Calculated properties

Compound & Symmetry & System & Method & Remark & Result \\
\hline
Zn$_2$CrO$_4$ & C2/c & - & GGA-PBEsol & - & hole effective mass (harmonic mean over directions) 1.842 m0; maximum site-projected spin moment 1.748 μ_B \\
BaLaNiSbO$_6$ & Cm & 8 GPa & GGA-PBEsol & doubtful & hole effective mass (harmonic mean over directions) 1.438 m0 \\
BeGa$_2$Te$_4$ & I$\bar{4}$ & - & PBEsol+D3(BJ) & - & hole effective mass (harmonic mean over directions) 0.233 m0 \\
GdVO$_4$ & P2/c & same cell size and shape as GdTaO$_4$ & HSE12s & doubtful & hole effective mass (harmonic mean over directions) 1.880 m0 \\